DFT results

[r2SCAN] Ag5Au6Ge (Immm): interband ε2 (0.5 eV) = 139, interband ε2 (0.75 eV) = 81, interband ε2 (1 eV) = 41, interband ε2 (1.25 eV) = 25, interband ε2 (1.5 eV) = 16, interband ε2 (2 eV) = 9.1
[r2SCAN] Sc4PdAu2Zn (R-3m): interband ε2 (3 eV) = 7.5, interband ε2 (5 eV) = 9.0
[r2SCAN] YFe2Al2C (P4/mmm): interband ε2 (0.5 eV) = 51, interband ε2 (0.75 eV) = 39, interband ε2 (1 eV) = 31, interband ε2 (1.25 eV) = 24, interband ε2 (1.5 eV) = 19, interband ε2 (2 eV) = 13
[r2SCAN] La2Au4GeBi (P-3m1): interband ε2 (3 eV) = 13, interband ε2 (5 eV) = 6.7
[r2SCAN] Ca3NiCu8 (R-3m): interband ε2 (0.5 eV) = 93, interband ε2 (0.75 eV) = 49, interband ε2 (1 eV) = 35, interband ε2 (1.25 eV) = 21, interband ε2 (1.5 eV) = 15, interband ε2 (2 eV) = 11
[r2SCAN] ZrNiGe (Pnma): interband ε2 (0.5 eV) = 29, interband ε2 (0.75 eV) = 42, interband ε2 (1 eV) = 42, interband ε2 (1.25 eV) = 33, interband ε2 (1.5 eV) = 25, interband ε2 (2 eV) = 21
[r2SCAN] Cu6Zn2Si (C2/m): interband ε2 (3 eV) = 11, interband ε2 (5 eV) = 6.9
[r2SCAN] NbW2Ir3 (P4/mmm): interband ε2 (3 eV) = 24, interband ε2 (5 eV) = 15
[r2SCAN] La2Pd3ZnSn4 (P-4m2): interband ε2 (3 eV) = 11, interband ε2 (5 eV) = 8.0
[r2SCAN] Hf2Al3 (Fdd2): interband ε2 (0.5 eV) = 46, interband ε2 (0.75 eV) = 24, interband ε2 (1 eV) = 28, interband ε2 (1.25 eV) = 25, interband ε2 (1.5 eV) = 26, interband ε2 (2 eV) = 23
[r2SCAN] Hf2BN (Cmcm): interband ε2 (0.5 eV) = 50, interband ε2 (0.75 eV) = 42, interband ε2 (1 eV) = 33, interband ε2 (1.25 eV) = 27, interband ε2 (1.5 eV) = 28, interband ε2 (2 eV) = 16
[r2SCAN] TaNi4Ga (C2/m): interband ε2 (3 eV) = 22, interband ε2 (5 eV) = 10